formula; case; functional; remark; E_seg at the most stable site (reference: most stable site in bulk Cu, negative = bound) [eV]
Ta at the Σ = 9 (221)[11̄0] symmetric tilt grain boundary in fcc Cu; areal solute density 1.3 atoms/nm²; DFT-PBEsol; the same calculation in r2SCAN missed its lab check; -0.32